Calculated properties

* W on In's site with added H near the interface of amorphous Al2O3 on amorphous In3GaZn2O8, 2.5 Å into the amorphous In3GaZn2O8 from interface 1: r2SCAN meta-GGA (remark: one site in one model; shallow levels aren't counted; includes a wider rearrangement of the stack; its depth differs with its charge) charge state stable throughout the band gap of amorphous In3GaZn2O8 4 e